First-principles data

optB88-vdW//rev-vdW-DF2 gives NO adsorbed on Si-terminated ZrSi2(021) (axes c < a < b) (remark: the same calculation in rev-vdW-DF2 missed its lab check; the surface itself rearranges) an adsorption energy (negative if bound) of -2.97 eV and a formation energy (against NH3(g), H2O(g) and H2(g)) of 1.13 eV. HSE06-D3//r²SCAN+rVV10 gives Ta(NtBu)(NEtMe)3 adsorbed on α-cristobalite SiO2(101) with 4.9 single silanols per nm² (coverage 0.61 per nm², intact) (remark: the same calculation in r2SCAN+rVV10 missed its lab check) an adsorption energy (negative if bound) of -1.23 eV. RPBE//rev-vdW-DF2 predicts that Al(N(CH₃)₂)F₂ adsorbed on Al-terminated RuAl(100) (remark: the same calculation in rev-vdW-DF2 missed its lab check) has an adsorption energy (negative if bound) of -1.94 eV and a formation energy (against Al(s), CH4(g), NH3(g), HF(g) and H2(g)) of -2.34 eV. RPBE//rev-vdW-DF2 gives CH₄ on the Si-terminated (111) surface of NiSi₂ (remark: the same calculation in rev-vdW-DF2 missed its lab check) an adsorption energy (negative if bound) of 0.05 eV. rev-vdW-DF2//r²SCAN+rVV10 gives pyridine adsorbed on Si0.5Ge0.5(100)-(2×1), with one H on each dimer atom (coverage 0.82 per nm², intact) (remark: not checked against measurements; one random arrangement of the alloy) an adsorption energy (negative if bound) of -0.29 eV. ωB97M-V//r²SCAN+rVV10 predicts that atomic F adsorbed on bare 4H-SiC(11-20) (coverage 0.93 per nm²) (remark: the same calculation in r2SCAN+rVV10 missed its lab check) has an adsorption energy (negative if bound) of -5.22 eV and an adsorption energy (against half a free F2 molecule) of -4.40 eV. RPBE-D3//r²SCAN+rVV10 gives CH₃I adsorbate on a hydroxylated α-Al₂O₃(0001) surface with a bridging OH coverage of 15.3 per nm² (coverage 0.73 per nm², intact) (remark: not checked against measurements) an adsorption energy (negative if bound) of -0.45 eV. r²SCAN+rVV10 gives MoO₂Cl₂ adsorbed on bare Ti-terminated TiN(111) (coverage 1.08 per nm², intact) (remark: this method missed its lab check; partly dissociated, with a bond stretched by over 18%; the slab's magnetism is unchecked; the slab's magnetism is probably much exaggerated; at best metastable, as a reacted form is lower in r2SCAN+rVV10) an adsorption energy (negative if bound) of -7.99 eV. rev-vdW-DF2 gives Cu(111) with adsorbed CH₃C(O)CHO (remark: this method missed its lab check) an adsorption energy (negative if bound) of -1.13 eV and a formation energy (against CH4(g), H2O(g) and H2(g)) of 3.87 eV. r²SCAN+rVV10 gives AlMe3 adsorbed on GaAs(110), with one OH on each top Ga and one H on each top As (coverage 0.74 per nm², intact) (remark: not checked against measurements; counts from the monomer, though the vapour can be largely dimers; the surface is metastable, as it has a lower form; at best metastable, as a reacted form is lower in r2SCAN+rVV10) an adsorption energy (negative if bound) of -1.59 eV. vdW-DF2 gives atomic O adsorbed on bare Ir(111) (coverage 0.98 per nm²) (remark: the same calculation in r2SCAN+rVV10 missed its lab check) an adsorption energy (negative if bound) of -4.48 eV and an adsorption energy (against half a free O2 molecule) of -1.78 eV. RPBE-D3//r²SCAN+rVV10 gives atomic O adsorbed on bare Ge(111), with adatoms and rest atoms (2×2) (coverage 0.60 per nm²) (remark: the same calculation in r2SCAN+rVV10 missed its lab check) an adsorption energy (negative if bound) of -5.19 eV and an adsorption energy (against half a free O2 molecule) of -2.30 eV.